Ru2CoPtNi2Al6 (I4mm) was studied in SCAN (remark: doubtful: it includes the strain energy of another functional's geometry), where its enthalpy of mixing ΔH_mix from the P4mm end members RuPtNiAl3 and RuCoNiAl3 equals -36.47 meV per atom.